* α-cristobalite SiO2(101) with 4.9 single silanols per nm², band of the Hf-Cl stretch of Cl bonded to Hf (2 modes per cell) at the reacting site after the step O-HfCl3* + H2Se → O-HfCl2(SeH)* + HCl (earlier: HfCl4 binds at O-H and loses Cl as HCl), 1.6 nm² cell: HSE06-D3(BJ) (remark: not checked against measurements; the product may have lower forms; less sure, as it couples to atoms that were held) integrated IR absorption intensity per cell, polarised along the surface normal 29 km/mol
* monoclinic HfO2 [P21/c], W on Hf's site next to a vacancy of O, on the O site with 4 Hf neighbours at a mean 2.20 Å, net spin 1 μB at charge +1 and 2 μB at charge 0: r²SCAN (remark: such barriers missed their lab check, and real ones can be far lower) classical electron-capture energy barrier from the crossing of the configuration-coordinate curves, initial charge +1 0.20 eV, Marcus electron-capture barrier, q = +1 0.18 eV
* TiSi2 (titanium disilicide) [Cmcm, #63], free-standing 0.71 nm thick (001) film, 4-atomic-layer-thick film: RPBE on rescaled r2SCAN geometries (remark: this method missed its lab check on elements' work functions) workfunction ϕ 4.33 eV
* corundum (aluminum(III) oxide), Zn_{Al}-Zn_{Al} pair, charge +1, spin 3/2, about C1 symmetry, nucleus: Zn with 6 O at 1.92 to 2.08 Å, part of the defect, 1.99 Å from the atom with the most spin: r2SCAN on HSE06 geometries (remark: the ground state is unsure; the isotropic part lacks core polarization) isotropic hyperfine coupling constant of ⁶⁷Zn -26.2 MHz, b(⁶⁷Zn) (hyperfine convention A∥ = a + 2b) -3.46 MHz